Computed values

Mg4 N12 Te1 V6 (I-43m, No. 217); HSE06 hybrid DFT; theoretical band gap: 2.20 eV
As1 O3 Y1 (C2/c, No. 15); r2SCAN+rVV10; theoretical band gap: 3.64 eV
La2Y (Cmcm); GGA-PBEsol; theoretical band gap: 0.00 eV
Al1 Ge1 In1 Sb4 Zn1 (I-4, No. 82); HSE06 hybrid DFT; theoretical band gap: 0.65 eV
La1 O1 Se1 (P2_1/c, No. 14); HSE06 hybrid DFT; theoretical band gap: 1.48 eV
HfAl4C4 (hafnium aluminum carbide) (P-3m1, No. 164); HSE06 hybrid DFT; theoretical band gap: 0.44 eV
F6 Rb3 Sb1 (P2_1/c, No. 14); HSE06 hybrid DFT; theoretical band gap: 5.40 eV
MgMn4S5 (magnesium manganese sulfide) (R-3m, No. 166); HSE06 hybrid DFT; theoretical band gap: 2.97 eV